Relaxed structures from a DFT study of the reaction O-AlMe(OiPr)* + OH → O-Al(OH)(OiPr)* + Me (ligand's substitution by a radical; following O-H* + AlMe2(OiPr) → O-AlMe(OiPr)* + CH4; the grafted Al is bonded to one O and one OH of the surface) on α-cristobalite SiO2(101) with 4.9 single silanols per nm²

They can include metastable forms and reference structures, such as a clean host or a free molecule. Learned potentials proposed many of the starting structures, and made any amorphous part.

A slab (AlC4H26O66Si32, net moment 1 μB), relaxed in r2SCAN+rVV10 with the first 40 atoms held:
129
Lattice="12.8567 0 0 -2.0524 12.6918 0 0 0 25" pbc="T T F"
H 7.08 2.814 6
H 3.353 5.987 6
H -0.375 9.16 6
H 8.755 12.333 6
H 1.73 0.184 6.474
H 10.859 3.357 6.474
H 7.132 6.53 6.474
H 3.405 9.703 6.474
O 5.86 1.102 7.332
O 2.133 4.275 7.332
O 11.262 7.448 7.332
O 7.535 10.621 7.332
Si 6.589 2.542 7.355
Si 2.862 5.715 7.355
Si -0.866 8.888 7.355
Si 8.264 12.061 7.355
Si 2.254 0.294 7.843
O 9.266 0.518 7.774
Si 11.383 3.467 7.843
O 5.539 3.691 7.774
Si 7.656 6.64 7.843
O 1.812 6.864 7.774
Si 3.929 9.813 7.843
O 10.942 10.037 7.774
O 0 2.816 7.898
O 9.129 5.989 7.898
O 5.402 9.162 7.898
O 1.675 12.335 7.898
Si 5.232 0.017 8.345
O 2.383 1.84 8.29
Si 1.505 3.19 8.345
O 11.512 5.013 8.29
Si 10.634 6.363 8.345
O 7.785 8.186 8.29
Si 6.907 9.536 8.345
O 4.058 11.358 8.29
O 7.806 2.577 8.414
O 4.078 5.75 8.414
O 0.351 8.923 8.414
O 9.48 12.096 8.414
Si 1.645 8.062 8.845
Si 9.107 1.72 8.852
O 10.408 2.675 8.865
Si 5.377 4.895 8.861
O 6.682 5.846 8.862
O 2.953 9.015 8.866
Si 10.782 11.238 8.85
O -0.776 12.196 8.862
O 5.245 0.685 9.813
O 1.545 3.825 9.827
O 10.639 6.998 9.828
O 6.943 10.143 9.84
O 1.403 7.449 10.318
O 10.6 10.658 10.344
O 8.933 1.143 10.356
O 5.183 4.371 10.378
Si 4.559 0.407 11.243
O 0.072 2.169 11.226
O 1.762 11.667 11.169
Si 0.877 3.574 11.269
O 9.203 5.343 11.274
Si 9.99 6.76 11.284
O 5.509 8.464 11.284
Si 6.308 9.868 11.292
O 3.56 1.599 11.642
O -0.137 4.786 11.602
O 8.982 7.97 11.641
O 5.278 11.085 11.611
Si 1.914 7.661 11.835
Si 9.427 1.362 11.885
Si 5.645 4.547 11.925
Si -1.745 10.874 11.867
O 3.378 7.009 12.02
O 7.12 3.928 12.135
O -0.281 10.244 12.092
O 10.891 0.755 12.154
O 2.087 9.225 12.171
O -1.624 12.443 12.226
O 5.764 0.415 12.341
O 9.494 2.92 12.278
Si 1.275 10.62 12.327
Si 12.449 1.121 12.371
O 2.014 3.563 12.417
Si 8.663 4.303 12.4
O 5.743 6.096 12.393
O 11.165 6.765 12.392
Si 4.877 7.463 12.403
O 7.45 9.914 12.431
Si 5.044 12.281 12.649
O 8.372 0.544 12.825
Si 3.341 2.717 12.808
O 4.611 3.721 12.849
Si -0.376 5.902 12.752
O 0.887 6.912 12.837
Si 8.813 9.099 12.799
O 10.053 10.129 12.83
O 1.621 11.271 13.734
O -0.161 1.79 13.837
O 5.002 8.229 13.828
O 8.832 4.954 13.878
O 4.64 11.563 14.117
H 0.748 1.744 14.168
O 3.018 2.043 14.236
H 9.734 5.081 14.199
O -0.703 5.179 14.173
H -0.366 4.286 14.302
O 8.722 8.449 14.274
H 8.185 7.66 14.389
H 4.259 8.509 14.383
H 5.148 10.782 14.389
H 3.65 1.425 14.685
H 6.847 1.826 14.83
Al 2.866 11.451 14.901
H 5.547 2.904 15.352
O 4.729 0.352 15.535
C 6.291 2.183 15.699
O 3.396 9.989 15.672
H 0.081 9.995 16.114
H 2.839 9.55 16.314
H 0.23 11.849 16.268
C 5.612 1.037 16.429
H 6.99 2.702 16.357
C 0.407 10.863 16.669
H 6.383 0.332 16.777
H 4.038 2.213 17.294
C 4.813 1.518 17.626
H 0.76 10.756 17.684
H 4.33 0.679 18.128
H 5.454 2.033 18.344

A slab (AlC4H26O66Si32, net moment 1 μB), relaxed in r2SCAN+rVV10 with the first 40 atoms held:
129
Lattice="12.8567 0 0 -2.0524 12.6918 0 0 0 25" pbc="T T F"
H 7.08 2.814 6
H 3.353 5.987 6
H -0.375 9.16 6
H 8.755 12.333 6
H 1.73 0.184 6.474
H 10.859 3.357 6.474
H 7.132 6.53 6.474
H 3.405 9.703 6.474
O 5.86 1.102 7.332
O 2.133 4.275 7.332
O 11.262 7.448 7.332
O 7.535 10.621 7.332
Si 6.589 2.542 7.355
Si 2.862 5.715 7.355
Si -0.866 8.888 7.355
Si 8.264 12.061 7.355
Si 2.254 0.294 7.843
O 9.266 0.518 7.774
Si 11.383 3.467 7.843
O 5.539 3.691 7.774
Si 7.656 6.64 7.843
O 1.812 6.864 7.774
Si 3.929 9.813 7.843
O 10.942 10.037 7.774
O 0 2.816 7.898
O 9.129 5.989 7.898
O 5.402 9.162 7.898
O 1.675 12.335 7.898
Si 5.232 0.017 8.345
O 2.383 1.84 8.29
Si 1.505 3.19 8.345
O 11.512 5.013 8.29
Si 10.634 6.363 8.345
O 7.785 8.186 8.29
Si 6.907 9.536 8.345
O 4.058 11.358 8.29
O 7.806 2.577 8.414
O 4.078 5.75 8.414
O 0.351 8.923 8.414
O 9.48 12.096 8.414
Si 9.112 1.723 8.845
Si 10.772 11.237 8.848
O 10.408 2.683 8.861
Si 5.377 4.892 8.857
O 6.679 5.848 8.863
Si 1.647 8.064 8.85
O 2.954 9.015 8.867
O -0.774 12.184 8.867
O 1.543 3.835 9.819
O 10.686 7.016 9.816
O 6.914 10.147 9.841
O 5.262 0.614 9.853
O 8.972 1.149 10.342
O 1.424 7.481 10.341
O 10.489 10.663 10.329
O 5.195 4.326 10.361
O 0.169 2.093 11.22
O 9.199 5.346 11.179
Si 10.008 6.745 11.246
Si 4.629 0.339 11.317
Si 0.906 3.535 11.264
O 5.493 8.51 11.329
Si 6.297 9.919 11.313
O 1.775 11.623 11.254
O -0.152 4.704 11.62
O 8.995 7.944 11.597
O 3.625 1.55 11.692
O 5.318 11.142 11.686
Si 11.054 10.808 11.835
Si 9.465 1.4 11.863
Si 5.684 4.513 11.896
Si 1.915 7.649 11.872
O -0.342 10.13 11.886
O 10.922 0.767 12.143
O 7.167 3.914 12.115
O 3.391 7.028 12.055
O 9.593 2.971 12.217
Si 8.71 4.314 12.333
O 5.78 6.076 12.304
O 2.027 9.201 12.308
Si 1.15 10.567 12.317
O -1.638 12.358 12.259
Si 12.488 1.074 12.37
O 2.076 3.573 12.373
O 11.161 6.714 12.381
Si 4.911 7.435 12.394
O 7.478 9.916 12.415
O 5.767 0.302 12.471
Si -0.383 5.843 12.745
O 8.371 0.694 12.799
Si 3.382 2.712 12.8
O 0.889 6.839 12.831
Si 8.786 9.04 12.771
Si 5.139 12.287 12.826
O 4.664 3.702 12.853
O 10.063 10.031 12.85
O -0.102 1.76 13.826
O 8.93 5.023 13.79
O 1.156 11.217 13.778
O 4.944 8.067 13.9
H 0.824 1.766 14.118
H 9.834 4.979 14.132
O 2.978 2.104 14.243
O -0.733 5.137 14.174
H 8.684 7.345 14.219
O 8.497 8.29 14.184
H -0.39 4.247 14.311
H 5.811 8.281 14.263
O 5.191 11.731 14.329
H 3.55 1.467 14.726
H 4.622 11.025 14.697
H 6.43 1.772 14.846
H 3.431 9.337 15.022
Al 2.133 11.356 15.151
O 3.35 10.19 15.463
O 4.417 0.276 15.67
H 5.29 2.821 15.708
C 6.04 2.037 15.829
H 0.266 9.855 16.201
H 6.863 2.436 16.424
C 5.442 0.824 16.518
H 6.225 0.069 16.648
C 0.558 10.75 16.739
H -0.074 11.625 16.661
H 1.19 10.643 17.611
H 4.028 1.901 17.731
C 4.832 1.173 17.863
H 4.421 0.287 18.35
H 5.585 1.606 18.524

A slab (AlC4H26O66Si32, net moment 1 μB), relaxed in r2SCAN+rVV10 with the first 40 atoms held:
129
Lattice="12.8567 0 0 -2.0524 12.6918 0 0 0 25" pbc="T T F"
H 7.08 2.814 6
H 3.353 5.987 6
H -0.375 9.16 6
H 8.755 12.333 6
H 1.73 0.184 6.474
H 10.859 3.357 6.474
H 7.132 6.53 6.474
H 3.405 9.703 6.474
O 5.86 1.102 7.332
O 2.133 4.275 7.332
O 11.262 7.448 7.332
O 7.535 10.621 7.332
Si 6.589 2.542 7.355
Si 2.862 5.715 7.355
Si -0.866 8.888 7.355
Si 8.264 12.061 7.355
Si 2.254 0.294 7.843
O 9.266 0.518 7.774
Si 11.383 3.467 7.843
O 5.539 3.691 7.774
Si 7.656 6.64 7.843
O 1.812 6.864 7.774
Si 3.929 9.813 7.843
O 10.942 10.037 7.774
O 0 2.816 7.898
O 9.129 5.989 7.898
O 5.402 9.162 7.898
O 1.675 12.335 7.898
Si 5.232 0.017 8.345
O 2.383 1.84 8.29
Si 1.505 3.19 8.345
O 11.512 5.013 8.29
Si 10.634 6.363 8.345
O 7.785 8.186 8.29
Si 6.907 9.536 8.345
O 4.058 11.358 8.29
O 7.806 2.577 8.414
O 4.078 5.75 8.414
O 0.351 8.923 8.414
O 9.48 12.096 8.414
Si 10.774 11.237 8.845
Si 9.106 1.716 8.857
O 10.407 2.675 8.863
Si 5.378 4.894 8.851
O 6.682 5.845 8.867
Si 1.649 8.069 8.859
O 2.957 9.015 8.863
O -0.776 12.191 8.866
O 5.313 0.677 9.811
O 1.527 3.792 9.845
O 10.648 6.991 9.832
O 6.925 10.165 9.83
O 10.519 10.653 10.323
O 8.937 1.129 10.353
O 5.175 4.335 10.357
O 1.44 7.541 10.373
O 1.87 11.583 11.111
Si 4.661 0.321 11.233
O 0.065 2.15 11.315
Si 0.874 3.545 11.294
O 9.283 5.302 11.298
Si 10.026 6.74 11.299
O 5.552 8.472 11.29
Si 6.323 9.9 11.3
O 3.585 1.494 11.577
O -0.096 4.769 11.663
O 8.993 7.921 11.667
O 5.289 11.078 11.684
Si 11.104 10.815 11.819
Si 9.424 1.308 11.891
Si 5.702 4.501 11.879
Si 1.951 7.722 11.903
O -0.274 10.183 11.875
O 10.894 0.677 12.127
O 7.173 3.883 12.059
O 3.425 7.086 12.054
O -1.616 12.374 12.231
O 9.549 2.872 12.274
Si 1.22 10.651 12.288
O 5.782 0.38 12.388
Si 12.441 1.041 12.404
O 2.076 3.516 12.398
Si 8.711 4.247 12.392
O 5.755 6.038 12.354
O 11.216 6.775 12.392
Si 4.96 7.446 12.4
O 2.064 9.267 12.372
O 7.51 9.929 12.393
Si 3.414 2.667 12.649
O 8.371 0.538 12.842
O 4.683 3.626 12.81
Si -0.336 5.915 12.787
Si 8.824 9.076 12.802
O 10.124 10.037 12.834
Si 5.052 12.218 12.814
O 0.939 6.902 12.866
O 1.252 11.507 13.625
O -0.109 1.665 13.879
O 8.792 4.868 13.886
O 5.193 8.054 13.888
O 3.143 1.858 14.108
H 4.941 8.968 14.067
H 9.656 5.124 14.227
O -0.664 5.212 14.217
O 4.788 11.503 14.235
H -0.394 4.297 14.34
O 8.674 8.46 14.288
H 0.346 1.087 14.523
H 7.85 8.007 14.488
H 2.362 2.192 14.578
Al 3.285 0.047 14.803
H 4.067 11.898 14.786
H 5.995 2.335 14.879
H 7.238 1.264 15.549
O 4.82 0.051 15.584
O 1.758 0.354 15.586
C 6.375 1.886 15.799
H 0.002 9.644 15.777
H 1.772 10.119 16.143
H -0.64 12.406 16.209
C 5.304 1.053 16.486
H 6.716 2.69 16.453
C 0.745 10.023 16.463
H 4.468 1.713 16.766
H 0.495 10.171 17.503
H 4.596 12.392 17.472
C 5.824 0.367 17.734
H 2.986 12.466 18.204
H 6.189 1.099 18.458

A slab (AlC3H23O66Si32), relaxed in r2SCAN+rVV10 with the first 40 atoms held:
125
Lattice="12.8567 0 0 -2.0524 12.6918 0 0 0 25" pbc="T T F"
H 7.08 2.814 6
H 3.353 5.987 6
H -0.375 9.16 6
H 8.755 12.333 6
H 1.73 0.184 6.474
H 10.859 3.357 6.474
H 7.132 6.53 6.474
H 3.405 9.703 6.474
O 5.86 1.102 7.332
O 2.133 4.275 7.332
O 11.262 7.448 7.332
O 7.535 10.621 7.332
Si 6.589 2.542 7.355
Si 2.862 5.715 7.355
Si -0.866 8.888 7.355
Si 8.264 12.061 7.355
Si 2.254 0.294 7.843
O 9.266 0.518 7.774
Si 11.383 3.467 7.843
O 5.539 3.691 7.774
Si 7.656 6.64 7.843
O 1.812 6.864 7.774
Si 3.929 9.813 7.843
O 10.942 10.037 7.774
O 0 2.816 7.898
O 9.129 5.989 7.898
O 5.402 9.162 7.898
O 1.675 12.335 7.898
Si 5.232 0.017 8.345
O 2.383 1.84 8.29
Si 1.505 3.19 8.345
O 11.512 5.013 8.29
Si 10.634 6.363 8.345
O 7.785 8.186 8.29
Si 6.907 9.536 8.345
O 4.058 11.358 8.29
O 7.806 2.577 8.414
O 4.078 5.75 8.414
O 0.351 8.923 8.414
O 9.48 12.096 8.414
Si 9.107 1.72 8.853
O 10.407 2.676 8.865
Si 5.378 4.893 8.854
O 6.679 5.849 8.862
Si 1.65 8.063 8.851
O 2.952 9.021 8.863
Si 10.782 11.237 8.856
O -0.777 12.197 8.862
O 5.217 0.675 9.818
O 1.518 3.844 9.816
O 10.646 7.003 9.825
O 6.923 10.187 9.823
O 1.459 7.46 10.335
O 8.934 1.147 10.361
O 5.199 4.325 10.356
O 10.612 10.653 10.353
O 0.047 2.211 11.248
O 5.449 8.539 11.236
Si 4.522 0.473 11.258
Si 0.836 3.627 11.257
O 9.166 5.376 11.261
Si 9.968 6.785 11.267
Si 6.254 9.939 11.263
O 1.693 11.751 11.27
O 3.549 1.703 11.614
O -0.183 4.843 11.567
O 8.962 8.008 11.586
O 5.232 11.153 11.605
Si 9.411 1.383 11.893
Si 5.65 4.557 11.895
Si 1.925 7.715 11.866
Si 11.082 10.887 11.89
O 3.394 7.1 12.135
O 10.872 0.784 12.189
O 7.116 3.94 12.174
O 5.785 6.128 12.249
O 2.054 9.287 12.171
O -0.315 10.277 12.183
O -1.667 12.462 12.22
O 5.736 0.495 12.346
O 9.492 2.947 12.26
Si 12.433 1.152 12.391
O 1.985 3.671 12.387
Si 8.662 4.327 12.397
O 11.122 6.807 12.401
Si 4.935 7.493 12.374
O 7.404 9.977 12.397
Si 1.242 10.669 12.412
Si -0.401 5.95 12.732
Si 8.739 9.123 12.744
Si 4.999 12.338 12.662
O 8.343 0.582 12.834
Si 3.302 2.812 12.788
O 4.583 3.809 12.845
O 0.864 6.952 12.825
O 10.001 10.127 12.831
O 5.154 8.187 13.832
O 1.603 11.261 13.843
O -0.149 1.806 13.854
O 8.908 4.989 13.865
O -0.742 5.215 14.146
O 4.565 11.626 14.125
H 0.772 1.783 14.16
O 2.94 2.142 14.2
H 9.821 4.953 14.186
H 6.047 8.124 14.197
O 8.393 8.4 14.161
H -0.298 4.383 14.339
H 8.803 7.549 14.344
H 5.01 10.816 14.419
H 3.612 1.561 14.678
H 7.043 1.858 14.932
Al 2.824 11.685 14.976
H 5.781 3.085 15.107
O 4.69 0.658 15.393
C 6.386 2.355 15.648
O 3.3 10.583 16.184
C 5.492 1.355 16.36
H 7.013 2.89 16.364
H 2.768 9.872 16.532
H 6.116 0.618 16.885
H 3.935 2.752 16.861
C 4.573 2.022 17.365
H 3.936 1.283 17.852
H 5.151 2.541 18.132

A slab (AlC3H23O66Si32), relaxed in r2SCAN+rVV10 with the first 40 atoms held:
125
Lattice="12.8567 0 0 -2.0524 12.6918 0 0 0 25" pbc="T T F"
H 7.08 2.814 6
H 3.353 5.987 6
H -0.375 9.16 6
H 8.755 12.333 6
H 1.73 0.184 6.474
H 10.859 3.357 6.474
H 7.132 6.53 6.474
H 3.405 9.703 6.474
O 5.86 1.102 7.332
O 2.133 4.275 7.332
O 11.262 7.448 7.332
O 7.535 10.621 7.332
Si 6.589 2.542 7.355
Si 2.862 5.715 7.355
Si -0.866 8.888 7.355
Si 8.264 12.061 7.355
Si 2.254 0.294 7.843
O 9.266 0.518 7.774
Si 11.383 3.467 7.843
O 5.539 3.691 7.774
Si 7.656 6.64 7.843
O 1.812 6.864 7.774
Si 3.929 9.813 7.843
O 10.942 10.037 7.774
O 0 2.816 7.898
O 9.129 5.989 7.898
O 5.402 9.162 7.898
O 1.675 12.335 7.898
Si 5.232 0.017 8.345
O 2.383 1.84 8.29
Si 1.505 3.19 8.345
O 11.512 5.013 8.29
Si 10.634 6.363 8.345
O 7.785 8.186 8.29
Si 6.907 9.536 8.345
O 4.058 11.358 8.29
O 7.806 2.577 8.414
O 4.078 5.75 8.414
O 0.351 8.923 8.414
O 9.48 12.096 8.414
Si 9.107 1.72 8.854
O 10.407 2.676 8.865
Si 5.378 4.893 8.854
O 6.68 5.85 8.862
Si 1.65 8.063 8.851
O 2.952 9.021 8.863
Si 10.782 11.237 8.856
O -0.777 12.197 8.862
O 5.215 0.675 9.818
O 1.518 3.842 9.817
O 10.647 7.004 9.825
O 6.924 10.186 9.823
O 1.459 7.461 10.335
O 8.934 1.148 10.361
O 5.199 4.326 10.355
O 10.612 10.653 10.353
O 0.046 2.209 11.248
O 5.447 8.541 11.235
Si 4.521 0.473 11.259
Si 0.835 3.625 11.257
O 9.166 5.375 11.259
Si 9.967 6.784 11.265
Si 6.254 9.939 11.262
O 1.692 11.75 11.271
O 3.548 1.702 11.617
O -0.185 4.841 11.566
O 8.962 8.007 11.585
O 5.234 11.155 11.603
Si 9.41 1.383 11.894
Si 5.65 4.558 11.895
Si 1.924 7.715 11.866
Si 11.081 10.886 11.891
O 3.393 7.101 12.137
O 10.871 0.785 12.191
O 7.115 3.942 12.173
O 5.784 6.13 12.249
O 2.052 9.287 12.174
O -0.316 10.277 12.185
O -1.67 12.461 12.222
O 5.736 0.495 12.345
O 9.49 2.948 12.262
Si 12.432 1.152 12.392
O 1.983 3.669 12.388
Si 8.662 4.328 12.396
O 11.12 6.806 12.401
Si 4.934 7.494 12.374
O 7.403 9.975 12.398
Si 1.241 10.669 12.414
Si -0.403 5.948 12.731
Si 8.739 9.121 12.743
Si 4.999 12.337 12.661
O 8.342 0.584 12.836
Si 3.302 2.813 12.789
O 4.581 3.811 12.843
O 0.863 6.95 12.823
O 10 10.125 12.831
O 5.155 8.189 13.831
O 1.602 11.261 13.845
O -0.15 1.806 13.855
O 8.907 4.994 13.863
O -0.744 5.214 14.145
O 4.566 11.621 14.122
H 0.771 1.782 14.162
O 2.944 2.145 14.204
H 9.819 4.956 14.184
H 6.048 8.125 14.195
O 8.392 8.396 14.159
H -0.301 4.381 14.337
H 8.797 7.541 14.338
H 5.01 10.807 14.408
H 3.622 1.569 14.68
H 6.957 2.001 14.837
Al 2.824 11.688 14.976
H 5.671 3.166 15.179
O 4.711 0.667 15.379
C 6.338 2.428 15.63
O 3.285 10.598 16.2
C 5.533 1.353 16.337
H 6.996 2.943 16.333
H 2.768 9.857 16.507
H 6.221 0.624 16.788
H 3.935 2.633 16.994
C 4.644 1.923 17.426
H 4.083 1.128 17.918
H 5.239 2.445 18.178

A slab (AlC4H26O66Si32, net moment 1 μB), relaxed in r2SCAN+rVV10 with the first 40 atoms held:
129
Lattice="12.8567 0 0 -2.0524 12.6918 0 0 0 25" pbc="T T F"
H 7.08 2.814 6
H 3.353 5.987 6
H -0.375 9.16 6
H 8.755 12.333 6
H 1.73 0.184 6.474
H 10.859 3.357 6.474
H 7.132 6.53 6.474
H 3.405 9.703 6.474
O 5.86 1.102 7.332
O 2.133 4.275 7.332
O 11.262 7.448 7.332
O 7.535 10.621 7.332
Si 6.589 2.542 7.355
Si 2.862 5.715 7.355
Si -0.866 8.888 7.355
Si 8.264 12.061 7.355
Si 2.254 0.294 7.843
O 9.266 0.518 7.774
Si 11.383 3.467 7.843
O 5.539 3.691 7.774
Si 7.656 6.64 7.843
O 1.812 6.864 7.774
Si 3.929 9.813 7.843
O 10.942 10.037 7.774
O 0 2.816 7.898
O 9.129 5.989 7.898
O 5.402 9.162 7.898
O 1.675 12.335 7.898
Si 5.232 0.017 8.345
O 2.383 1.84 8.29
Si 1.505 3.19 8.345
O 11.512 5.013 8.29
Si 10.634 6.363 8.345
O 7.785 8.186 8.29
Si 6.907 9.536 8.345
O 4.058 11.358 8.29
O 7.806 2.577 8.414
O 4.078 5.75 8.414
O 0.351 8.923 8.414
O 9.48 12.096 8.414
Si 10.774 11.237 8.845
Si 9.106 1.716 8.857
O 10.408 2.674 8.863
Si 5.378 4.894 8.851
O 6.682 5.845 8.867
Si 1.649 8.069 8.859
O 2.957 9.015 8.862
O -0.776 12.19 8.866
O 5.312 0.674 9.812
O 1.528 3.792 9.845
O 10.648 6.991 9.832
O 6.925 10.167 9.829
O 10.518 10.654 10.324
O 8.934 1.131 10.353
O 5.175 4.334 10.356
O 1.442 7.54 10.373
O 1.869 11.584 11.121
Si 4.661 0.321 11.235
O 0.068 2.146 11.312
Si 0.875 3.543 11.293
O 9.283 5.303 11.3
Si 10.026 6.741 11.299
O 5.551 8.475 11.29
Si 6.322 9.903 11.299
O 3.586 1.496 11.576
O -0.099 4.765 11.661
O 8.994 7.923 11.667
O 5.289 11.082 11.682
Si 11.103 10.815 11.821
Si 9.423 1.31 11.89
Si 5.703 4.502 11.878
Si 1.952 7.721 11.904
O -0.275 10.183 11.878
O 10.893 0.677 12.122
O 7.173 3.882 12.057
O 3.426 7.086 12.055
O -1.617 12.374 12.236
O 9.549 2.873 12.276
O 5.759 6.04 12.35
Si 1.218 10.649 12.294
O 5.782 0.382 12.39
Si 12.44 1.042 12.403
O 2.075 3.516 12.399
Si 8.71 4.248 12.393
O 11.218 6.775 12.392
Si 4.962 7.446 12.399
O 2.062 9.265 12.375
O 7.509 9.931 12.391
Si 3.415 2.668 12.648
O 8.371 0.54 12.843
O 4.682 3.631 12.809
Si -0.335 5.911 12.786
Si 8.823 9.076 12.802
O 10.123 10.037 12.836
Si 5.052 12.22 12.815
O 0.941 6.897 12.864
O 1.247 11.5 13.636
O -0.119 1.67 13.877
O 8.787 4.868 13.887
O 5.198 8.053 13.888
O 3.152 1.858 14.107
H 4.947 8.968 14.067
H 9.647 5.138 14.227
O -0.66 5.209 14.217
O 4.788 11.503 14.234
H -0.412 4.286 14.328
O 8.667 8.46 14.287
H 0.351 1.101 14.52
H 7.836 8.017 14.485
H 2.384 2.199 14.593
Al 3.285 0.044 14.809
H 4.069 11.899 14.787
H 5.983 2.333 14.852
H 7.233 1.27 15.521
O 4.82 0.051 15.591
O 1.757 0.378 15.584
C 6.371 1.893 15.773
H -0.11 9.773 15.932
H 1.729 10.055 16.076
H -0.645 12.457 16.231
H 6.716 2.704 16.417
C 5.308 1.065 16.477
C 0.74 10.111 16.504
H 4.473 1.726 16.757
H 0.624 10.373 17.545
H 4.608 12.415 17.466
C 5.842 0.397 17.729
H 3.007 12.505 18.217
H 6.217 1.138 18.437

A slab (AlC4H26O66Si32, net moment 1 μB), relaxed in r2SCAN+rVV10 with the first 40 atoms held:
129
Lattice="12.8567 0 0 -2.0524 12.6918 0 0 0 25" pbc="T T F"
H 7.08 2.814 6
H 3.353 5.987 6
H -0.375 9.16 6
H 8.755 12.333 6
H 1.73 0.184 6.474
H 10.859 3.357 6.474
H 7.132 6.53 6.474
H 3.405 9.703 6.474
O 5.86 1.102 7.332
O 2.133 4.275 7.332
O 11.262 7.448 7.332
O 7.535 10.621 7.332
Si 6.589 2.542 7.355
Si 2.862 5.715 7.355
Si -0.866 8.888 7.355
Si 8.264 12.061 7.355
Si 2.254 0.294 7.843
O 9.266 0.518 7.774
Si 11.383 3.467 7.843
O 5.539 3.691 7.774
Si 7.656 6.64 7.843
O 1.812 6.864 7.774
Si 3.929 9.813 7.843
O 10.942 10.037 7.774
O 0 2.816 7.898
O 9.129 5.989 7.898
O 5.402 9.162 7.898
O 1.675 12.335 7.898
Si 5.232 0.017 8.345
O 2.383 1.84 8.29
Si 1.505 3.19 8.345
O 11.512 5.013 8.29
Si 10.634 6.363 8.345
O 7.785 8.186 8.29
Si 6.907 9.536 8.345
O 4.058 11.358 8.29
O 7.806 2.577 8.414
O 4.078 5.75 8.414
O 0.351 8.923 8.414
O 9.48 12.096 8.414
Si 9.108 1.72 8.848
Si 1.647 8.065 8.847
Si 10.778 11.239 8.849
O 10.408 2.678 8.862
Si 5.376 4.891 8.854
O 6.679 5.847 8.864
O 2.952 9.017 8.868
O -0.772 12.19 8.865
O 5.291 0.633 9.834
O 1.554 3.838 9.82
O 10.655 7.003 9.827
O 6.888 10.163 9.838
O 8.947 1.13 10.339
O 5.181 4.31 10.349
O 1.411 7.482 10.334
O 10.569 10.674 10.347
O 0.16 2.111 11.202
Si 4.667 0.364 11.291
Si 0.907 3.546 11.261
O 9.217 5.355 11.267
Si 10.02 6.759 11.288
O 5.517 8.494 11.327
Si 6.298 9.913 11.321
O 1.849 11.628 11.275
O 3.616 1.551 11.613
O -0.139 4.716 11.627
O 9.027 7.972 11.658
O 5.284 11.102 11.745
Si 1.952 7.624 11.849
Si 9.463 1.368 11.856
Si 5.697 4.486 11.876
Si -1.734 10.85 11.856
O 3.426 6.988 11.972
O -0.264 10.199 11.989
O 10.931 0.734 12.09
O 7.168 3.854 12.06
O 9.595 2.937 12.201
Si 12.477 1.092 12.346
O 5.815 6.044 12.281
O 2.088 9.175 12.295
O -1.589 12.408 12.269
O 5.813 0.404 12.426
O 2.073 3.557 12.385
Si 8.698 4.272 12.361
O 11.209 6.741 12.386
Si 4.94 7.396 12.376
O 7.508 9.946 12.389
Si 1.264 10.571 12.353
Si 3.393 2.693 12.739
O 8.414 0.629 12.823
O 4.661 3.686 12.834
Si -0.352 5.855 12.759
O 0.939 6.831 12.831
Si 8.828 9.11 12.798
Si 5.118 12.295 12.838
O 10.115 10.086 12.858
O -0.17 1.802 13.804
O 1.427 11.188 13.835
O 8.806 4.881 13.858
O 5.08 7.943 13.893
H 0.74 1.797 14.13
H 3.367 1.033 14.195
O 3.06 1.946 14.159
H 9.686 5.088 14.195
O -0.67 5.152 14.192
H 4.433 8.585 14.233
H -0.454 4.216 14.271
O 8.668 8.478 14.28
O 5.01 11.777 14.36
H 7.864 7.979 14.452
H -0.433 8.543 14.476
H 4.589 10.937 14.605
H 10.874 8.382 15.303
O 3.462 9.722 15.304
Al 1.92 10.527 15.333
C -0.911 8.515 15.458
H -0.986 10.649 15.613
H 3.133 12.618 15.837
H -0.518 7.66 16.011
H 3.746 9.274 16.105
C -0.641 9.802 16.224
O 0.772 9.911 16.427
H 3.457 0.241 16.469
C 2.325 12.365 16.524
H 10.441 9.783 17.438
H 2.599 11.983 17.499
C -1.334 9.839 17.569
H -1.094 10.76 18.102
H -1.011 8.992 18.178
